Calculated properties

Within rev-vdW-DF2//r²SCAN+rVV10, tricarbonyl(2,3-dimethylbutadiene)ruthenium adsorbed on amorphous HfO2 bearing 6.7 fluorine atoms per square nanometer (lateral cell area: 1.19 nm²) (remark: not checked against measurements; one patch of a glass that a learned potential made; the slab has a lower form) is found to have a non-dissociative adsorption energy (negative if bound) of -0.91 eV.
Within rev-vdW-DF2//r²SCAN+rVV10, MoCl5 adsorbed on a full inhibitor layer of benzoic acid (bound by PhCOOH → C7H5O2* + ½ H2; 5.6 per nm²), less one molecule per cell, on bare TiN(100) (1.78 nm² cell) (remark: not checked against measurements; the adsorbed precursor is ionized, so this holds only at about one per cell) is found to have a non-dissociative adsorption energy (negative if bound) of -1.59 eV.